First-principles data

coincidence interface of B20 CoSi(001) with Ru(0001), near-coincidence match 5:15, rotated through 11.6°, Ru layer strained in plane by 2.5% and -1.4%; RPBE (remark: not checked against measurements; an idealized interface; the interface was relaxed in a higher electronic state; its electronic or magnetic state is unsure); work of separation for cleavage within the CoSi, with its interfacial layer left attached 2.93 J m-2
α-cristobalite SiO2(101) with 4.9 Si-CH3 per nm², band of the umbrella of CH3 bonded to Si (mixed with the Si-C stretch of CH3 bonded to Si; 8 modes per cell), 1.6 nm² cell; DFT (PBEsol) (remark: not checked against measurements); integrated IR absorption intensity per cell, polarised along the surface normal 170 km/mol
SiF₄(ads) → SiF₃(ads) + F(ads) on Ni-terminated δ-Ni₂Si(100) (axes b < a < c); r²SCAN+rVV10//rev-vdW-DF2 (remark: the same calculation in rev-vdW-DF2 missed its lab check); Ea from the adsorbed reactant 0.90 eV; apparent activation energy relative to the gas-phase reactant 0.50 eV
monoclinic hafnium(IV) oxide, H–N complex (Hᵢ–Nᵢ), M_tot = 1 μ_B at q = +1, M_tot = 0 μ_B at q = 0, metastable state at q = 0; r2SCAN meta-GGA (remark: one charge is never the lowest (negative U); this method missed its lab check); donor level (+/0) above Ev 1.42 eV; donor level (+/0) below Ec 3.17 eV
hydroxylated β-Ga2O3(010), with 5.8 terminal OH and 5.8 bridging OH per nm², C atom (in C2H5S; bonded to 2 H, C and S) of the adsorbed product of the step OH* + EtSH → SEt* + H2O, coverage 0.73 per nm²; HSE06 ΔSCF on r²SCAN+rVV10 geometries (remark: its lab check passed, but had no case like this; the product may have lower forms); C 1s XPS binding energy referred to the vacuum level of the surface before adsorption and calibrated to a single measured peak 290.23 eV
amorphous In-Ga-Zn-O (In:Ga:Zn = 4:2:3), O atom (bonded to 2 In, 1 Ga and 1 Zn; 3.00 Å from the defect) at interstitial H (charge +1; as a hydroxyl; nearest metals Zn at 2.4 Å, In at 2.4 Å, In at 2.7 Å, In at 2.8 Å and In at 3.0 Å); r2SCAN meta-GGA (remark: such values missed their lab check; a learned potential made the glass); ¹⁷O QCC (C_Q) -3.10 MHz; quadrupolar asymmetry 0.49
5-layer stack of BN in Ab Ba Ac Cb Bc stacking, stacking written from the bottom layer up, anion sites capitalized; optB86b-vdW (remark: not checked against measurements); ΔV (electrostatic potential averaged over atomic sites, layer 2 − layer 1, counted from the bottom) 26.0 mV; ΔV (electrostatic potential averaged over atomic sites, layer 3 − layer 2, counted from the bottom) 143.7 mV; ΔV (electrostatic potential averaged over atomic sites, layer 4 − layer 3, counted from the bottom) 142.9 mV; ΔV (electrostatic potential averaged over atomic sites, layer 5 − layer 4, counted from the bottom) -19.2 mV
clean TiN(100), MoOCl4 adsorbed on a full inhibitor layer of pyridine (bound by pyridine → C5H4N* + ½ H2; 4.5 per nm²), less one molecule per cell,, 1.78 nm² supercell, gas pressure 10 Pa; transition-state theory on optB88-vdW//r²SCAN+rVV10 (remark: not checked against measurements; with estimated vibrations); common logarithm of the fraction of sites occupied by the intact molecule at equilibrium at 400 °C, disregarding reactions 0.0
bare Ru(0001) surface, reaction C6H13S* + H2O → HexSH + OH* at a full inhibitor layer of hexanethiol (bound by HexSH → C6H13S* + ½ H2; 5.7 per nm²), lateral cell area: 1.57 nm²; r²SCAN+rVV10; partial charge of the reacting S atom at the transition state from Bader analysis -0.34 e; partial charge of the reacting O atom at the transition state from Bader analysis -1.14 e; partial charge of the reacting H atom at the transition state from Bader analysis 0.38 e
bond scission of adsorbed CH₃C(CH₃)OH that gives CH₃C(CH₃)O* and H* on iridium (111); harmonic transition-state theory on rev-vdW-DF2 (remark: this method missed its lab check on barriers); log₁₀ of the forward rate constant kf (s⁻¹) at 200 °C 7.4; log₁₀ of the forward rate constant kf (s⁻¹) at 300 °C 8.3; log₁₀ of the forward rate constant kf (s⁻¹) at 400 °C 9.0; log10 of the reverse rate coefficient in s⁻¹ per surface site at 300 °C, for unit coverages of the reacting species 6.7
amorphous indium zinc oxide (In:Zn = 1:2 in atomic ratio) with interstitial hydrogen, q = +1, H attached to an O that binds Zn at 2.03 Å, Zn at 2.05 Å and In at 2.26 Å, with the second-nearest O 2.29 Å from H; r2SCAN meta-GGA (remark: a learned potential made the glass; this method's wavenumbers just missed their lab check); harmonic vibrational frequency of the O-H stretch 3670 1/cm; O-H bond length 0.969 angstrom; Bader atomic charge of H 0.56 e
NH₂OH-induced Ti-O bond rupture in the Ti(OH)₃-OTi(OH)₃ cluster model of TiO₂ in aqueous media with the reagent's O as the donor atom, 1 M etchant, +3 explicit H2O, direct reaction, no adduct formed; PBE0-D3(BJ)/SMD//B3LYP-D4 (remark: this method missed its lab check; includes the metal's uptake of water; the metal may hold too few waters; forms with a further bridge, which can be much lower, were left out); free energy of the pre-reaction complex with respect to the isolated reactants at 25 °C -8.5 kJ mol⁻¹; Gibbs energy ΔG of the post-reactive complex relative to the reactants at infinite separation (25 °C) 26.5 kJ mol⁻¹